{"formula": "monoclinic PbCuOBr", "sg": "P2₁/m", "xc": "rev-vdW-DF2", "net spin moment [Bohr magnetons per atom]": 0.0}